compound  space group  functional  calculated lowest direct bandgap [eV]
Ga₂InBiO₆  R3, rhombohedral  optB88-vdW  2.582